First-principles data

## olivine lithium cobalt arsenate, element: Li
r²SCAN+U results
average binding energy per Li atom: 4.52 eV
average open-circuit voltage (OCV) for full lithium removal: 4.52 V
relative volume increase over the lattice with all lithium extracted: 4.9 %
energy above the convex hull of competing phases for the host emptied of all lithium: 95 meV per atom
voltage averaged over the extraction of all lithium: 4.52 V